Calculations on Si nitride Si-N bond cleavage by OH⁻ (Si(NHSiH3)2F-NHSiH3 cluster, aqueous phase) (3 further explicit waters, etchant at 1 mol/L, associative path) with ωB97M-V/SMD//B3LYP-D4 (remark: this method missed its lab check; the change with temperature is unreliable; ωB97M-V's Si-N barriers are far below those from measured etch rates) yield a Gibbs energy barrier at 80 °C (largest rise from the reactants or any minimum reached first) of 61.4 kJ/mol and a log10 of the Eyring rate per bond in s⁻¹ (80 °C, 1 mol/L of etchant) of 3.8.
With HSE06, we obtain for nitrogen substituting for oxygen in B4 ZnO (charge +2, spin 1/2, about Cs symmetry, nucleus: Zn with 2 O at 1.91 Å, 1 N at 1.93 Å and 2 Zn at 2.75 Å, 1.93 Å from the atom with the most spin) (remark: this charge is never the stable one) a quadrupole coupling eQVzz/h of ⁶⁷Zn of 47.9 MHz, a field-gradient asymmetry η of 0.03, a net spin on the atom (in its Voronoi cell) of 0.002 electrons, a net s spin on the atom (in its PAW sphere) of -0.005 electrons, a net p spin on the atom (in its PAW sphere) of -0.004 electrons and a net d spin on the atom (in its PAW sphere) of 0.009 electrons.
Calculations on the gas-phase reaction GeCl(OiPr)3 → Ge(OiPr)3 + Cl with PBE0-D3(BJ) yield a Ge-Cl distance to the leaving ligand in the reactant of 2.155 Å, a total Wiberg-Mayer bond order to the leaving ligand of 0.81, a relaxed force constant of the bond that breaks of 228 N/m, a Bader charge on the leaving ligand in the reactant of -0.58 e and an electronic dissociation energy to unrelaxed fragments of 424 kJ/mol.
With HSE06 on r2SCAN geometries, we obtain for a Zn atom (neighbours O at 1.81, 1.91 and 1.94 Å; nearest metal Zn at 2.97 Å; 2.58 Å from the defect) at interstitial H (charge +1; as a hydroxyl; nearest metals Ga at 2.5 Å, Ga at 2.5 Å, Zn at 2.6 Å, In at 2.9 Å and In at 3.2 Å) in amorphous InGaZnO4 of low density (4.75 g/cm³) (remark: such values missed their lab check; a learned potential made the glass; the structure isn't a minimum in HSE06) a quadrupole coupling C_Q of ⁶⁷Zn of 49.0 MHz and a field-gradient asymmetry η of 0.82.
With CCSD(T)//ωB97X-D3(BJ), we obtain for the gas-phase ion-pair formation e⁻ + HNEt2 → CH3CH2NHCH2CH2⁺ (rearranged) + H⁻ + e⁻ (parent molecule: diethylamine) (remark: not checked against measurements) a thermochemical threshold energy at 0 K of 8.36 eV.
Calculations on the aqueous equilibrium [SnF2(OH)4]²⁻ + HF ⇌ [SnF3(OH)3]²⁻ + H2O with PBE0-D3(BJ)/SMD//B3LYP-D4 with no outer waters (remark: not checked against measurements, and ωB97M-V/SMD's mean absolute error on binding constants is 8.1 log units) yield a log10 of the equilibrium constant at 25 °C of 10.0.
With PBEsol on rescaled r2SCAN geometries, we obtain for a pair of substitutional Ti and P atoms on the Al sublattice of Al in Fm-3m, cubic (108-site supercell, 4.66 Å apart, on lattice sites 4.88 Å apart, sharing 2 host neighbours) (remark: the same calculation in r2SCAN missed its lab check on indium's pairs in Cu and Ag; takes r2SCAN's k-mesh correction, which is too large for this functional) a binding energy (positive if they attract) of 0.038 eV.
With harmonic transition-state theory on r2SCAN+rVV10//rev-vdW-DF2, we obtain for O2* dissociation to 2 O* on Rh(111) pre-covered with 6.0 O atoms/nm² (1.01 nm² cell) (remark: the same calculation in rev-vdW-DF2 missed its lab check on clean surfaces' barriers; the slab's lower magnetic state isn't used) a log10 of the forward rate constant in s⁻¹ (200 °C) of 7.3, a log10 of the forward rate constant in s⁻¹ (300 °C) of 8.3, a log10 of the forward rate constant in s⁻¹ (400 °C) of 9.0 and a log10 of the backward rate constant in s⁻¹ (300 °C, per site at unit coverages) of -10.4.
With r²SCAN, we obtain for an O vacancy with added NH near the interface of amorphous SiO2 on amorphous InGaZnO4 (1.3 Å into the amorphous InGaZnO4 from interface 1) (remark: one site in one model; shallow levels aren't counted; the passivant doesn't stay bonded at the defect; includes a wider rearrangement of the stack) a stable charge with the Fermi level at the VBM of amorphous InGaZnO4 of 3 e and a stable charge with the Fermi level at the CBM of amorphous InGaZnO4 of 0.00 e.
Calculations on CaTiO3 in its perovskite form ((001) film clamped to the lattice of SrVO3, space group P21/m, pseudocubic axes a ≤ b, single domain at 0 K and fixed strain) with PBEsol (remark: the same calculation in r2SCAN+rVV10 missed its lab check; a very soft mode makes the permittivity uncertain normal to the film; functionals disagree over twofold along one direction; its symmetry isn't settled; r2SCAN+rVV10 overestimates undoped CaTiO3's permittivity) yield a lowest principal static permittivity of 630, a middle principal static permittivity of 4900 and a lower bound on the highest principal static permittivity of 3000.
With r2SCAN+rVV10//rev-vdW-DF2, we obtain for the surface reaction cyclo[CH(SiCl2)CHCHCHCH](ads) → cyclo[CH(SiCl)CHCHCHCH](ads) + Cl(ads) on NiSi(111) with mixed Ni/Si termination (remark: not checked against measurements) a reaction energy (each species adsorbed separately) of -0.31 eV.
Calculations on gaseous CuCp(NCMe)⁻ (doublet, rearranged, anion of: (acetonitrile)(cyclopentadienyl)copper) with ωB97X-D3(BJ) yield a Hirshfeld charge on the Cu atom of 0.35 e and a Hirshfeld spin population on the Cu atom of 0.07.